Computed values

PET-OMat-S (machine-learned potential) run on tetragonal MnVN (110) [I41md], t_film = 4.2 Å finished: specific surface energy = 2.06 J/m²
r2SCAN run on eta2-CuAl (100) [C2/m], t_film = 4.0 Å finished: specific surface energy = 1.49 J/m²
PET-OMat-S (machine-learned potential) run on AlBN2 [Cm], (010) surface, 6.8 Å film finished: specific surface energy = 1.46 J/m²
r2SCAN+SOC run on orthorhombic W3GeSi5 (010) [Fmm2], t_film = 6.8 Å (remark: doubtful: it includes the strain energy of another functional's geometry) finished: specific surface energy = 2.43 J/m²
PET-OMAD-S (machine-learned potential) run on monoclinic AlNbO4 [C2/m], (100) surface, 5.8 Å film finished: specific surface energy = 0.68 J/m²
r2SCAN run on B2 ZnAu (110), t_film = 11.2 Å (remark: doubtful: it includes the strain energy of another functional's geometry) finished: specific surface energy = 0.94 J/m²
PET-MAD-S 1.6 (machine-learned potential) run on trigonal Ge3C (11-20) [P3m1], t_film = 7.2 Å finished: specific surface energy = 0.72 J/m²
PET-OMat-S (machine-learned potential) run on orthorhombic Ti2ZrHfN2 (100) [Cmmm], t_film = 3.5 Å finished: specific surface energy = 2.04 J/m²
CHGNet 0.3.0 (machine-learned potential) run on CuPt-ordered In2AsSb (11-20), t_film = 8.9 Å finished: specific surface energy = 0.13 J/m²
PBE run on MnP-type PdGe (001), t_film = 12.7 Å finished: specific surface energy = 1.20 J/m²
PET-OMAD-S (machine-learned potential) run on Sn2Ge3SeTe4 [Cm], (010) surface, 4.2 Å film finished: specific surface energy = 0.26 J/m²
PET-MAD-S 1.6 (machine-learned potential) run on cubic CdTe (110), t_film = 4.7 Å finished: specific surface energy = 0.24 J/m²